Simulation summary

## BiNiHf (space group F4̄3m, no. 216)
r2SCAN meta-GGA results
ρ: 12.39 g/cm^3
E_compound − E_competing phases: 163 meV/atom
E_coh: 4.68 eV atom⁻¹
total DOS at the Fermi energy: 0.56 per eV per atom

## Fe12Rh (space group R-3), (10-10) surface
r2SCAN meta-GGA results
E_vac − EF: 4.33 eV

## BeCd₄Se₅ (space group I4̄, no. 82), (1 2 1) face
r2SCAN+rVV10 results
remark: may be polar
surface energy σ: 0.67 J m⁻²

## IrNiTb₂ (space group P2₁/m, no. 11)
r2SCAN meta-GGA results
bulk modulus: 96 GPa

## Ni₂Na₂B₁₂O₂₁ (space group C2/c, no. 15)
r2SCAN meta-GGA results
magnetic moment: 0.00 μB/atom

## TiCoPt (space group I4mm)
r2SCAN meta-GGA results
ΔEf: -0.59 eV atom⁻¹

## ScBiS₃ (space group Pnma, no. 62)
r2SCAN+rVV10 results
bulk modulus: 48 GPa

## InSm₂Te (space group R3̄m, no. 166)
r2SCAN+rVV10 results
shear modulus: 27 GPa
elastic modulus (E): 71 GPa